DFT results

HoMnSn$_{2}$ [P2$_{1}$/m] by r2SCAN -> shear modulus μ 25 GPa, Young's modulus 66 GPa
MgAs$_{2}$O$_{6}$ [P$\bar{3}$1m] by r2SCAN -> shear modulus μ 91 GPa, Young's modulus 227 GPa
Ca$_{3}$VN$_{3}$ [Cmcm] by r2SCAN -> shear modulus μ 55 GPa, Young's modulus 138 GPa
NdCoSi$_{3}$ [I4mm] by r2SCAN -> shear modulus μ 76.6 GPa, Young's modulus 191 GPa
K$_{2}$Pb$_{2}$Se$_{3}$ [C2/c] by r2SCAN+rVV10 -> shear modulus μ 10 GPa, Young's modulus 25 GPa
Fe$_{6}$CoGe [R$\bar{3}$m] by r2SCAN -> shear modulus μ 85 GPa, Young's modulus 220 GPa
La$_{2}$Au$_{2}$Cd [P4/mbm] by r2SCAN -> shear modulus μ 21 GPa, Young's modulus 58 GPa
Ti5SnSb2 [I4/mcm] by r2SCAN -> shear modulus μ 57 GPa, Young's modulus 148 GPa
Ti$_{7}$TaC$_{8}$ [Fm$\bar{3}$m] by r2SCAN -> shear modulus μ 206 GPa, Young's modulus 494 GPa
CuAu-I-type MnPd by r2SCAN -> shear modulus μ 74 GPa, Young's modulus 188 GPa
aluminum selenide [Cc] by r2SCAN -> shear modulus μ 23 GPa, Young's modulus 56 GPa
Ho3AlC3 [Pmma] by r2SCAN -> shear modulus μ 57.2 GPa, Young's modulus 142 GPa
TiFePt$_{2}$ [I4/mmm] by r2SCAN -> shear modulus μ 107 GPa, Young's modulus 277 GPa
LiFe$_{6}$Ge$_{6}$ [P6/mmm] by r2SCAN -> shear modulus μ 80 GPa, Young's modulus 199 GPa
ordered Mg$_{0.5}$Hg$_{0.5}$O [R$\bar{3}$m] by r2SCAN -> shear modulus μ 29 GPa, Young's modulus 81 GPa
TiV$_{2}$O$_{4}$ [P$\bar{1}$] by r2SCAN+U -> shear modulus μ 91.1 GPa, Young's modulus 231 GPa
In$_{2}$Ti$_{2}$O$_{7}$ [C2/m] by r2SCAN -> shear modulus μ 46 GPa, Young's modulus 124 GPa
trigonal Na$_{4}$Ti$_{5}$O$_{12}$ by r2SCAN -> shear modulus μ 68 GPa, Young's modulus 178 GPa
Ti$_{6}$ON$_{5}$ [C2/m] by r2SCAN -> shear modulus μ 176 GPa, Young's modulus 435 GPa
Li$_{4}$Ti$_{7}$O$_{16}$ [Pnnm] by r2SCAN+U -> shear modulus μ 58 GPa, Young's modulus 144 GPa
Ti$_{4}$Ni$_{4}$Ge$_{7}$ [I4/mmm] by r2SCAN -> shear modulus μ 86 GPa, Young's modulus 220 GPa
Na$_{6}$Be$_{8}$O$_{11}$ [P$\bar{1}$] by r2SCAN -> shear modulus μ 39 GPa, Young's modulus 99 GPa
Y$_{3}$Ni$_{3}$Ga$_{8}$ [Immm] by r2SCAN -> shear modulus μ 69 GPa, Young's modulus 168 GPa
Nb$_{3}$Si$_{2}$ [P4/mbm] by r2SCAN -> shear modulus μ 121 GPa, Young's modulus 303 GPa
barium disulfide [C2/c] by r2SCAN -> shear modulus μ 14 GPa, Young's modulus 38 GPa
Mn5SiC [Cmcm] by r2SCAN -> shear modulus μ 97 GPa, Young's modulus 235 GPa
elpasolite Rb$_{2}$NaScF$_{6}$ by r2SCAN -> shear modulus μ 27 GPa, Young's modulus 68 GPa
carbon tetrafluoride [C2/c] by r2SCAN+D4 -> shear modulus μ 4 GPa, Young's modulus 10 GPa
Ti2Re [I4/mmm] by PBEsol -> shear modulus μ 45 GPa, Young's modulus 123 GPa
CaMgNi4 [F-43m] by r2SCAN -> shear modulus μ 56 GPa, Young's modulus 144 GPa
minrecordite (CaZn(CO$_{3}$)$_{2}$) by r2SCAN+rVV10 -> shear modulus μ 43 GPa, Young's modulus 114 GPa
NiSn$_{2}$ [Fm$\bar{3}$m] by r2SCAN -> shear modulus μ 38 GPa, Young's modulus 101 GPa